Computed values

Compound, Space group, observed, Functional, Remark, Formation energy [eV/atom]
GeF3, Fm-3m, -, RPA@r2SCAN, -, -2.29
tetragonal KN3, I4/mcm, formation enthalpy = -0.33 kcal/mol, MACE-MPA-0 (machine-learned potential), -, -0.23
Ba2GeSe4, P2_1/m, -, DFT-LDA, doubtful: it includes the strain energy of another functional's geometry, -1.34
SnHgS2, P-3m1, -, HSE06 hybrid DFT, doubtful: it includes the strain energy of another functional's geometry, -0.29
CaZn2Al2, I4/mmm, -, r2SCAN meta-GGA, -, -0.34
Ta10NiPt, C2/m, -, DFT (PBEsol), -, -0.13
Mg3HgS4, Cmmm, -, DFT-LDA, doubtful: it includes the strain energy of another functional's geometry, -1.19
MnNiPdSe6, P312, -, SCAN+rVV10, not the ground state, -0.41
Ge5S4Se, C2/m, -, DFT (PBEsol), -, -0.27
Pd3PtSi2, I-42d, -, DFT (PBEsol), -, -0.70
B5P2As2Sb, R3m, -, r2SCAN meta-GGA, -, -0.08
Y6AlGaN2, Fm-3m, -, optB86b-vdW, -, -1.09
Tl5Cl2Br3, C2/m, -, DFT (PBEsol), -, -0.92
YSF, P4/nmm, -, r2SCAN meta-GGA, -, -2.97
AgIn2GaF6, P-3m1, -, r2SCAN meta-GGA, -, -2.08
Ba2ZrPbO6, Fm-3m, -, DFT (PBEsol), -, -2.58